Computed values

When SiGe(110)/silver chloride (110), lattice match 2 is calculated with r²SCAN+rVV10, the work of separation is 1.20 J/m^2, the shortest distance across the interface is 2.14 Å and the interfacial dipole is -0.780 eV.
We ran r²SCAN+rVV10 with HSE06 band edges on a gallium fluoride (01-12)/rhombohedral lanthanum aluminate (0001) junction and found that its valence band offset of GaF3 with respect to LaAlO3 is -3.12 eV and its conduction band offset of GaF3 with respect to LaAlO3 is -0.601 eV.
We ran r²SCAN+rVV10 on SrPd5(10-10)/CaMg2As2(10-11) and found that its shortest distance across the interface is 2.44 Å and its interfacial dipole is 2.21 eV.
When argon(111)/MgAl2C2(0001), lattice match 2 is calculated with r²SCAN+rVV10, the work of separation is 0.136 J/m^2, the shortest distance across the interface is 3.60 Å and the interfacial dipole is -0.244 eV.
We ran r²SCAN with HSE06 band edges on the rhodium germanide–aluminum phosphide (001) interface (remark: this method failed a lab check: a barrier's change between two contacts on one III–V crystal; this method failed a lab check: a barrier's change between two nitrides or other such compounds on Si or Ge) and found that its Schottky barrier Φn is 0.756 eV and its Schottky barrier Φp is 1.50 eV.
When P-31m Ta2N(11-2-1) on F-43m CdS(110) is calculated with r²SCAN+rVV10 (remark: this method failed a lab check: work of separation), the work of separation is 1.99 J/m^2.
We ran r²SCAN+rVV10 on BL SiH and found that its work of separation is 0.127 J/m^2, its ks is 16.0 GPa/nm and its interlayer gap between outermost atomic planes is 1.34 Å.
When the N3Y2Zr(131) surface in C2/m is calculated with r²SCAN, the E_vac − EF is 1.68 eV.
We ran r²SCAN+rVV10 with HSE06 band edges on nickel monoaluminide (110)/bismuth ferrite (11-20) (remark: this method failed a lab check: a barrier's change between two metals on one substrate) and found that its Schottky barrier Φn is 1.50 eV and its Schottky barrier Φp is 1.88 eV.
We ran r²SCAN+rVV10 on barium molybdate (101)/magnesium silicon nitride (010) and found that its work of separation is 0.833 J/m^2, its shortest distance across the interface is 1.78 Å and its interfacial dipole is -2.67 eV.
When a KAs(001)/silicon(111) junction is calculated with r²SCAN+rVV10 with HSE06 band edges, the valence band offset of KAs with respect to Si is 0.0313 eV and the conduction band offset of KAs with respect to Si is 0.261 eV.
We ran r²SCAN on Ru on ZnSe(001) and found that its interface energy is 1.74 J/m^2.
We ran r²SCAN+rVV10 with HSE06 band edges on F-43m GaP(110) on R-3c AlF3(10-14) and found that its valence band offset of GaP with respect to AlF3 is 6.74 eV and its conduction band offset of GaP with respect to AlF3 is -1.79 eV.
When strontium telluride (100)/tantalum pentoxide (110) is calculated with r²SCAN+rVV10, the work of separation is 0.847 J/m^2, the shortest distance across the interface is 2.52 Å and the interfacial dipole is -0.166 eV.
When tantalum(110)/barium germanate (001), lattice match 2 is calculated with r²SCAN+rVV10, the shortest distance across the interface is 2.10 Å and the interfacial dipole is 3.50 eV.
We ran r²SCAN+rVV10 on zinc selenide (111)B/trigonal lanthanum oxide (0001), lattice match 2 and found that its work of separation is 0.998 J/m^2, its shortest distance across the interface is 1.86 Å and its interfacial dipole is 0.460 eV.
When R-3m As(0001) on Pmn21 Cu2HgSiS4(010) is calculated with r²SCAN+rVV10 with HSE06 band edges (remark: this method failed a lab check: a barrier's change between two metals on one substrate), the Schottky barrier Φn is 0.416 eV and the Schottky barrier Φp is 1.22 eV.
We ran r²SCAN+rVV10 on Pca21 ZrO2(100) on Pnma GeS(001) and found that its work of separation is 0.426 J/m^2, its shortest distance across the interface is 2.01 Å and its interfacial dipole is 0.0441 eV.
We ran r²SCAN+rVV10 on RbPrSe2(0001)/indium phosphide (111)A, lattice match 2 and found that its work of separation is 0.355 J/m^2, its shortest distance across the interface is 3.42 Å and its interfacial dipole is -1.78 eV.
When a Cs2PtC2(10-10)/gallium arsenide (110) junction is calculated with r²SCAN+rVV10 with HSE06 band edges, the valence band offset of Cs2PtC2 with respect to GaAs is 1.26 eV and the conduction band offset of Cs2PtC2 with respect to GaAs is 1.47 eV.
When Fm-3m Co2FeAl(110) on Fd-3m Si(100), fit 3 is calculated with r²SCAN+rVV10 with HSE06 band edges (remark: this method failed a lab check: a barrier's change between two metals on one substrate), the Schottky barrier Φn is 0.562 eV and the Schottky barrier Φp is 0.554 eV.
We ran r²SCAN+rVV10 on the lithium oxide (111)/platinum(001) interface and found that its interlayer distance at the interface is 1.95 Å.
When a Zr3GeO8(001)/beryllium selenide (100) junction is calculated with r²SCAN+rVV10 with HSE06 band edges, the valence band offset of Zr3GeO8 with respect to BeSe is -3.53 eV and the conduction band offset of Zr3GeO8 with respect to BeSe is -1.15 eV.
When As2EuIr2 in P4/nmm is calculated with r²SCAN, the G is 58 GPa and the Young's modulus (Y) is 155 GPa.